{"compound": "H-terminated Ge(111) (one H per top Ge atom) with 4.8 HCl per nm² adsorbed", "system": "reaction HCl(g) → HCl(surface, split or whole), 1.25 nm² surface cell", "method": "r²SCAN+rVV10", "remark": "this method missed its lab check on metals; a rebuilt layer, which a real surface needn't reach", "average ΔE of reaction over the coverage range from zero to the present coverage [eV]": -0.27, "average reaction energy from 3.2 per nm² to this coverage [eV]": -0.24}
{"compound": "originally bare Cu₂O(111) in which 0.8 O per nm² were replaced by 2 Cl apiece", "system": "reaction O(surface) + 2 HCl(g) → 2 Cl(surface) + H2O(g), 1.24 nm² surface cell", "method": "RPBE//r²SCAN+rVV10", "remark": "not checked against measurements; a rebuilt layer, which a real surface needn't reach; its electronic state is in doubt", "average ΔE of reaction over the coverage range from zero to the present coverage [eV]": -2.87}
{"compound": "initially bare GaAs(110), after adsorbing 17.7 H per nm²", "system": "reaction H(g) → H(surface), 1.35 nm² cell", "method": "HSE06//r²SCAN+rVV10", "remark": "r2SCAN+rVV10 missed its lab check on metals; a rebuilt layer, which a real surface needn't reach", "average ΔE of reaction over the coverage range from zero to the present coverage [eV]": -2.15}
{"compound": "rearranged configuration of a-Al₂O₃ with surface OH after HCl adsorption at 1.8 molecules/nm²", "system": "reaction HCl(g) → HCl(surface, split or whole), 1.11 nm² surface cell", "method": "HSE06//r²SCAN+rVV10", "remark": "not checked against measurements; a rebuilt layer, which a real surface needn't reach; one patch of a glass that a learned potential made", "average reaction energy from 0.9 per nm² to this coverage [eV]": -0.82}
{"compound": "tetragonal SrTiO₃(001) (SrO termination), clean at the outset, carrying 2.5 adsorbed HCl per nm²", "system": "reaction HCl(g) → HCl(surface, split or whole), 1.21 nm² surface cell", "method": "rev-vdW-DF2//r²SCAN+rVV10", "remark": "not checked against measurements", "average ΔE of reaction over the coverage range from zero to the present coverage [eV]": -2.25, "average reaction energy from 0.8 per nm² to this coverage [eV]": -2.14}
{"compound": "initially bare rutile TiO2(110), after replacing 0.9 O per nm² by S", "system": "reaction O(surface) + H2S(g) → S(surface) + H2O(g), 1.15 nm² surface cell", "method": "r²SCAN+rVV10", "remark": "not checked against measurements; sensitive to the slab's thickness", "average ΔE of reaction over the coverage range from zero to the present coverage [eV]": 0.69}
{"compound": "F-covered Nb(110) at a coverage of 3.3 F atoms/nm², starting from the clean surface", "system": "reaction HF(g) → F(surface) + 1/2 H2(g), 0.92 nm² surface cell", "method": "RPBE//r²SCAN+rVV10", "remark": "r2SCAN+rVV10 missed its lab check", "average ΔE of reaction over the coverage range from zero to the present coverage [eV]": -1.70}
{"compound": "1L MoS₂, adsorbed hydrogen at an areal density of 1.4 atoms/nm²", "system": "reaction 1/2 H2(g) → H(surface), 1.40 nm² surface cell", "method": "r²SCAN+rVV10", "remark": "not checked against measurements", "average ΔE of reaction over the coverage range from zero to the present coverage [eV]": 1.30}
{"compound": "bare HfN(100) following fluorine adsorption, 19.6 × 10¹⁴ cm⁻² F added", "system": "reaction HF(g) → F(surface) + 1/2 H2(g), 0.81 nm² surface cell", "method": "r²SCAN+rVV10", "remark": "not checked against measurements; a rebuilt layer, which a real surface needn't reach; the slab may be too thin", "average ΔE of reaction over the coverage range from zero to the present coverage [eV]": -2.04}
{"compound": "fluorinated m-ZrO₂ (001) surface, bridging F density 7.5 nm⁻², following replacement of 5.6 O nm⁻² at 2 F per O", "system": "reaction O(surface) + 2 HF(g) → 2 F(surface) + H2O(g), 1.07 nm² surface cell", "method": "r²SCAN+rVV10", "remark": "not checked against measurements", "average ΔE of reaction over the coverage range from zero to the present coverage [eV]": -1.58, "average reaction energy from 3.7 per nm² to this coverage [eV]": -1.24}
{"compound": "Si(111), with one F on each top Si atom, after adsorbing 5.2 F per nm²", "system": "reaction 1/2 F2(g) → F(surface), 1.15 nm² cell", "method": "RPBE//r²SCAN+rVV10", "remark": "r2SCAN+rVV10 missed its lab check on metals; a rebuilt layer, which a real surface needn't reach", "average ΔE of reaction over the coverage range from zero to the present coverage [eV]": -3.43, "average reaction energy from 3.5 per nm² to this coverage [eV]": -3.52}
{"compound": "initially bare NiSi(010) surface (Pnma, shortest axis b) at an adsorbed O coverage of 14.2 nm⁻²", "system": "reaction H2O(g) → O(surface) + H2(g), 1.13 nm² surface cell", "method": "RPBE//r²SCAN+rVV10", "remark": "not checked against measurements; a rebuilt layer, which a real surface needn't reach; the starting surface has a lower form", "average ΔE of reaction over the coverage range from zero to the present coverage [eV]": -1.11}